Computed values

| crystal | space group | system | functional | remark | result | measured |
|---|---|---|---|---|---|---|
| VOF2 | Imm2 | freestanding sheet, 3 layers | LDA+U | - | electron affinity 5.86 eV | - |
| CrB-type LaGa(100) surface | Cmcm | 6.7 Å film | DFT-PBEsol | - | electronic density of states near the Fermi level (within about 0.2 eV) 1.264 states/eV per atom | - |
| Ga3Al2N2P3 | I-4m2 | - | DFT-PBEsol | - | enthalpy of formation -0.46 eV/atom | - |
| galena (PbS) | Fm-3m | (110) surface, 8.3 Å film | DFT (LDA) | - | electron affinity 3.62 eV | PbS (Fm-3m): electron affinity = 4.6 eV (300 K) |
| CrS2 | R3m | P substituting for S (site 1 of 2), 1 in 32 | rVV10 | - | unit-cell parameter a 3.088 angstrom; unit-cell parameter c 18.04 angstrom; mean dopant–neighbour distance over the 3 closest atoms 2.348 angstrom; relative change in mean atomic volume -0.596 % | - |
| TiPdIn | P63/mmc | (10-10) surface, 12.0 Å film | DFT-HSE06 | - | work function Φ 4.78 eV | - |
| VIr3 | Pm-3m | Ag substituting for V, 1 in 8 | rev-vdW-DF2 | doubtful: it includes the strain energy of another functional's geometry | energy of substitution 3.39 eV | - |
| AgCd2GaSe4 | Cm | (010) surface, 8.4 Å film | DFT-HSE06 | - | surface energy 0.21 J/m2 | - |